Crystal; Symmetry; System; Method; Remark; Result
BaAuSi; P-6m2; -; optPBE-vdW; -; "density of states within about 0.2 eV of the Fermi level 0.819 states/eV per atom; mean Fermi velocity 3.680 10⁵ m/s"
Ca2Ag3; Immm; -; r2SCAN+rVV10; -; density of states within about 0.2 eV of the Fermi level 0.456 states/eV per atom
Ti3Mn2Fe; P4/mmm; -3% biaxial strain in the (001) plane; r2SCAN; doubtful; "density of states within about 0.2 eV of the Fermi level 0.605 states/eV per atom; spin polarisation near the Fermi level -67.96 %; largest spin moment on one atom 1.625 μB; energy relative to the unstrained cell 16.15 meV/atom; mean in-plane stress, positive in tension -7.756 GPa"
TaPd4; I4/m; -; r2SCAN; -; density of states within about 0.2 eV of the Fermi level 0.748 states/eV per atom
ScAg; Cmcm; -; PBEsol; -; "density of states within about 0.2 eV of the Fermi level 0.819 states/eV per atom; mean Fermi velocity 2.470 10⁵ m/s; Drude plasma energy (mean over directions) 2.788 eV; resistivity times mean free path, ρλ (mean over directions) 21.82 10⁻¹⁶ Ω m²"
ordered Ta0.5Nb0.5W; C2/m; lattice parameters set to TaW2Mo values; HISS; -; "density of states within about 0.2 eV of the Fermi level 0.635 states/eV per atom; mean Fermi velocity 6.995 10⁵ m/s"
ordered Zr0.5Ti0.5NiGe2; P4mm; at 10 gigapascals; r2SCAN+rVV10; -; density of states within about 0.2 eV of the Fermi level 0.628 states/eV per atom
Ir2MgGa; Fm-3m; -; WC; -; "density of states within about 0.2 eV of the Fermi level 0.285 states/eV per atom; mean Fermi velocity 8.982 10⁵ m/s"
beta-MoGe2; I4/mmm; [001]–[100] shear strain: +3%; LDA+SOC; -; "density of states within about 0.2 eV of the Fermi level 0.253 states/eV per atom; mean Fermi velocity 3.871 10⁵ m/s"
PtCuAl2; P-6m2; -; vdW-DF2; -; density of states within about 0.2 eV of the Fermi level 0.327 states/eV per atom
Ta3CN2; P-62m; -; HSE06; -; density of states within about 0.2 eV of the Fermi level 0.409 states/eV per atom
ordered ZnS0.25Te0.75; C2/m; -; r2SCAN; -; density of states within about 0.2 eV of the Fermi level 0.265 states/eV per atom